With rev-vdW-DF2, we obtain for the band of the O-C stretch of CH3 bonded to O (mixed with the Si-O stretch of O bonded to C and Si; 8 modes per cell) on OCH3-terminated α-cristobalite SiO2(101) (4.9 OCH3/nm²) (A_cell = 1.6 nm²) (remark: such values missed their lab check in r2SCAN+rVV10) an intensity-weighted band center in the harmonic approximation of 1102 1/cm.